* Mo1 S2 Sn1 Te2, two-dimensional crystal, on the lattice of MoReS2Te2: PBEsol density of states within about 0.2 eV of the Fermi level 0.453 states/eV per atom